DFT results

According to r2SCAN+rVV10, the Ca-La-Y-Bi compound CaLa2YBi4 (P2/m) has an intensity reflection coefficient at 450 nm of 35 %, an intensity reflection coefficient at 550 nm of 30 %, an intensity reflection coefficient at 633 nm of 33 % and an intensity reflection coefficient at 650 nm of 33 %.

At the DFT (r2SCAN) level, the sodium uranium titanium selenide Na2UTiSe4 (P2/m) shows a shortest Ti–Se distance of 2.73 Å, a shortest U–Se distance of 2.83 Å and a shortest Na–Se distance of 2.93 Å.